rhombohedral ordered In<sub>0.5</sub>Al<sub>1.5</sub>O<sub>3</sub> (R3, rhombohedral), neutral O vacancy (V<sub>O</sub>) (4-fold site), 40-atom host supercell, chemical potentials taken from the elemental phases by GGA-PBEsol -> formation energy 4.7 eV
rhombohedral Hf<sub>2</sub>CN (R-3m, rhombohedral), neutral C vacancy (V<sub>C</sub>), 28-atom host supercell, chemical potentials taken from the elemental phases by r²SCAN -> formation energy 2.6 eV
TiPt3 (Cmmm), neutral Pt vacancy (site 2 of 2), under -0.5% of biaxial strain in the (110) plane, 32-atom cell, Pt-rich by SevenNet-0 (machine-learned potential) -> formation energy 1.4 eV
A15 Nb3Pt (Pm-3n), neutral Nb-on-Pt antisite, 32-atom cell, Pt-rich by GGA-PBEsol -> formation energy 2.0 eV
willemite-II silicon nitride, neutral Si vacancy (V<sub>Si</sub>), supercell of 28 atoms, under nitrogen-rich conditions by GGA-PBE -> formation energy 7.9 eV
6R-tantalum disulfide (R3m, rhombohedral), neutral S vacancy (V<sub>S</sub>) (site 1 of 4), supercell of 24 atoms, under tantalum-rich conditions by r2SCAN+rVV10 -> formation energy 1.7 eV
monoclinic ordered W<sub>0.5</sub>Mo<sub>0.5</sub>Si<sub>2</sub> (C2/m, monoclinic), neutral Mo-on-W antisite defect (Mo<sub>W</sub>), 36-atom host supercell, chemical potentials taken from the elemental phases by rev-vdW-DF2 (remark: doubtful: it includes the strain energy of another functional's geometry) -> formation energy -0.5 eV
rock-salt tin telluride (Fm-3m, cubic), neutral Te-on-Sn antisite defect (Te<sub>Sn</sub>), supercell of 32 atoms, under tin-rich conditions by PET-MAD-S 1.6 (machine-learned potential) -> formation energy 1.8 eV
trigonal TiMoN<sub>2</sub> (P3m1, trigonal), neutral Mo vacancy (V<sub>Mo</sub>) (site 2 of 2), 32-atom host supercell, chemical potentials taken from the elemental phases by GGA-PBEsol -> formation energy 1.5 eV
tetragonal Ti<sub>2</sub>AgIn (P4mm, tetragonal), neutral In-on-Ti antisite defect (In<sub>Ti</sub>) (next to 2 Ag, 4 In and 8 Ti), 32-atom host supercell, chemical potentials taken from the elemental phases by DFT-LDA -> formation energy 0.1 eV
tetragonal Si<sub>4</sub>C<sub>3</sub>Ge (P-4m2, tetragonal), neutral Si-on-Ge antisite defect (Si<sub>Ge</sub>), 32-atom host supercell, chemical potentials taken from the elemental phases by GGA-PBEsol -> formation energy -0.2 eV
TaNbCN (Pmm2), neutral H interstitial, 32-atom cell, from the pure elements by rev-vdW-DF2 (remark: doubtful: it includes the strain energy of another functional's geometry) -> formation energy 0.0 eV
trigonal Nb<sub>2</sub>C (diniobium carbide) (P-3m1, trigonal), neutral H in an interstitial position (H<sub>i</sub>), Nb-rich chemical potentials, 27 atoms per supercell, biaxial ε<sub>∥</sub> = -1% in (0001) by PET-OMat-S (machine-learned potential) -> formation energy -0.5 eV
monoclinic ordered Mg<sub>0.25</sub>Cd<sub>0.5</sub>Zn<sub>0.25</sub>O (Pm, monoclinic), neutral Mg-on-Zn antisite defect (Mg<sub>Zn</sub>), 32-atom host supercell, chemical potentials taken from the elemental phases by GGA-PBEsol -> formation energy -2.5 eV
monoclinic ordered PtGe<sub>0.5</sub>Si<sub>0.5</sub> (Pm, monoclinic), neutral Si-on-Ge antisite defect (Si<sub>Ge</sub>) (site 2 of 4), 32-atom host supercell, chemical potentials taken from the elemental phases by GGA-PBEsol -> formation energy -0.3 eV
trigonal selenium (P3<sub>2</sub>21, trigonal), neutral lattice vacancy (V<sub>Se</sub>), 27-atom host supercell, chemical potentials taken from the elemental phases by PBE+D3(BJ) (remark: doubtful: it relaxed to a cell whose proportions differ from the given one's by over 8%) -> formation energy 1.4 eV
tetragonal ordered Ge<sub>0.125</sub>Si<sub>0.875</sub> (I-42m, tetragonal), neutral Si vacancy (V<sub>Si</sub>) (site 3 of 3), supercell of 32 atoms, under germanium-rich conditions by GGA-PBE -> formation energy 3.4 eV
cubic ordered Zr<sub>0.25</sub>Ti<sub>0.75</sub>N (Pm-3m, cubic), neutral Zr-on-Ti antisite defect (Zr<sub>Ti</sub>), 32-atom host supercell, chemical potentials taken from the elemental phases by r²SCAN -> formation energy 0.1 eV
tetragonal TiHfCN (P4/mmm, tetragonal), neutral Hf vacancy (V<sub>Hf</sub>), (001) biaxial strain ε = -1% (indexed on the ordered crystal's axes), 32 atoms per cell, elemental reference states by GGA-PBEsol -> formation energy 5.4 eV
monoclinic ordered Ga<sub>1.5</sub>Al<sub>0.5</sub>O<sub>3</sub> (Cm, monoclinic), neutral Ga vacancy (V<sub>Ga</sub>) (site 2 of 3), 40-atom host supercell, chemical potentials taken from the elemental phases by SevenNet-l3i5 (machine-learned potential) -> formation energy 9.0 eV
rhombohedral YSc<sub>2</sub>In<sub>2</sub>N<sub>5</sub> (R3m, rhombohedral), neutral Y-on-Sc antisite defect (Y<sub>Sc</sub>) (site 2 of 2), 30-atom host supercell, chemical potentials taken from the elemental phases by r²SCAN -> formation energy 0.5 eV
tetragonal Pt<sub>6</sub>InSb (P4/mmm, tetragonal), neutral Sb vacancy (V<sub>Sb</sub>), 32-atom host supercell, chemical potentials taken from the elemental phases by GGA-PBEsol (remark: doubtful: it includes the strain energy of another functional's geometry) -> formation energy 2.8 eV
hexagonal TiN (titanium nitride) (P6<sub>3</sub>/mmc, hexagonal), neutral N vacancy (V<sub>N</sub>), supercell of 48 atoms, under nitrogen-rich conditions by GGA-PBEsol -> formation energy 2.7 eV
Hf3Zr2N5 (C2/m), neutral N vacancy (next to 3 Hf and 3 Zr), 30-atom cell, from the pure elements by PET-OMAD-S (machine-learned potential) -> formation energy 3.3 eV
hexagonal ZrWN<sub>2</sub> (P-6m2, hexagonal), neutral N vacancy (V<sub>N</sub>) (next to 3 W and 2 Zr), 32-atom host supercell, chemical potentials taken from the elemental phases by PET-OMat-S (machine-learned potential) -> formation energy 2.4 eV
GaAl5N6 (Cm), neutral Ga-on-Al antisite (site 3 of 5), 36-atom cell, from the pure elements by r2SCAN+D3(BJ) (remark: doubtful: it includes the strain energy of another functional's geometry) -> formation energy 1.9 eV
spinel zinc orthostannate, neutral Zn vacancy (V<sub>Zn</sub>), 28-atom host supercell, chemical potentials taken from the elemental phases by GGA-PBE -> formation energy 5.5 eV
In4Ga2P3As3 (P1), neutral As-on-P antisite (site 3 of 3), 24-atom cell, from the pure elements by PET-MAD-S 1.6+D3(BJ) (machine-learned potential) -> formation energy -0.1 eV
trigonal Ga<sub>2</sub>Al<sub>2</sub>N<sub>3</sub>As (P3m1, trigonal), neutral Ga vacancy (V<sub>Ga</sub>) (next to 1 N), 32-atom host supercell, chemical potentials taken from the elemental phases by GGA-PBE -> formation energy -2.2 eV
Bi2O2S (Fmmm), neutral S vacancy, 25-atom cell, from the pure elements by GGA-PBE -> formation energy 3.0 eV
orthorhombic Ag<sub>2</sub>O<sub>3</sub> (silver(III) oxide) (Fdd2, orthorhombic), neutral O vacancy (V<sub>O</sub>) (2-fold site), supercell of 30 atoms, under silver-rich conditions by GGA-PBEsol -> formation energy 0.4 eV
Cu3N (Pm-3m), neutral F interstitial, 32-atom cell, Cu-rich by GGA-PBEsol -> formation energy -2.1 eV